DFT results

Task: estimate the DFT (PBEsol) result for CaRuGa2 [R-3m, rhombohedral].
Answer: density of states within about 0.4 eV of the Fermi energy 0.498 states/eV per atom

Q: What does DFT (r2SCAN) give for CaAg2Se2 [P-3m1, trigonal]?
A: The mean atomic volume is 23.2 Å³ per atom.